Compound & System & Functional & Remark & Result \\
\hline
bare Mo(110) & reaction PhCOOH → C7H5O2* + H* (by O-H scission; PhCOOH = benzoic acid), 1.12 nm² cell & r²SCAN+rVV10 & not checked against measurements & reaction energy from the separated reactants to the adsorbed products -5.19 eV \\
elementary step CH$_3$CCHC* + * → CH$_2$CCHC* + H* on Ru(10$\bar{1}$1) & - & rev-vdW-DF2 & not checked against measurements & energy change of the surface reaction, each species adsorbed on its own -0.27 eV \\